DFT results

cubic MoFe$_{4}$Au (F$\bar{4}$3m) by MACE-MPA-0 (machine-learned potential) => bulk modulus B 190 GPa
tetragonal HfMn$_{2}$Sb$_{2}$ (I4/mmm) by HSE => bulk modulus B 79 GPa
monoclinic C$_{18}$H$_{10}$Cl$_{2}$O$_{2}$Se$_{2}$ (P2$_{1}$/c) by rVV10 => bulk modulus B 15 GPa
chalcopyrite AgInTe$_{2}$ by r²SCAN => bulk modulus B 42 GPa [observed: bulk modulus 29.6 GPa (chalcopyrite)]
cubic Rh$_{7}$Zn (Fm$\bar{3}$m) by HSE => bulk modulus B 266 GPa
fcc Cu by GFN1-xTB (tight binding) => bulk modulus B 72 GPa [observed: bulk modulus 140 GPa (cold-drawn)]
orthorhombic Mo$_{3}$WTe$_{8}$ (Imm2) by rev-vdW-DF2 => bulk modulus B 39 GPa
LuCu6Se8 (Fm-3m) by r²SCAN => bulk modulus B 59 GPa